formula & space group & functional & remark & B0 [GPa] \\
\hline
HfNb6P4 & P-6m2 & MACE-MPA-0 (machine-learned potential) & doubtful: the cell is unstable against strain in DFT & 222 \\